Task: estimate the RPA@r²SCAN result for ordered Zr0.5Ti0.5PdSi in P-4m2 (P-4m2 ordered phase, 33% dissimilar pairs).
Answer: total energy with respect to the P-4m2 configuration with 100% unlike-atom pairs 536.4 meV per atom

Task: estimate the DFT-r2SCAN result for BiLaO6Sn2 in R-3 ([11-20] axis strained by +1.5%, remaining dimensions unchanged).
Answer: average nearest-neighbor distance 2.175 angstrom, shortest Sn–neighbor distance in the first coordination shell 2.218 angstrom and longest center-to-vertex distance in the Sn coordination polyhedron 2.239 angstrom

Task: estimate the SevenNet-0 (machine-learned potential) result for ordered Sc2Mg0.5Zn0.5Ga in P4/mmm.
Answer: cell volume per atom 19.9 Å³/atom

Task: estimate the HSE06+D3(BJ) result for TiTeSe2 in Pm (+1.2% uniaxial strain along [100]) (remark: doubtful: the average over energy may be far from the value at the Fermi level itself, and can even change the other way).
Answer: average DOS within approximately ±0.2 eV of the Fermi level 0.099 states/eV per atom

Q: What does MS-B86bl give for RuCo2Ni2Si10 in R3m (at 6 GPa)?
A: The cell volume per atom is 12.8 Å³/atom.

Task: estimate the HSEsol+SOC result for Au8In2PbSb4Sn in Cmmm (under +4.5% shear between [100] and [010]).
Answer: average DOS within approximately ±0.4 eV of the Fermi level 0.373 states/eV per atom

Task: estimate the vdW-DF-C09 result for Ga4Pd2Sc in R-3m (under uniaxial strain of +2% in the [11-20] direction).
Answer: average DOS within approximately ±0.2 eV of the Fermi level 0.356 states/eV per atom

Task: estimate the DFT-r2SCAN result for ordered In0.6Ga0.4P0.4Sb0.6 in C2.
Answer: cell volume per atom 28.6 Å³/atom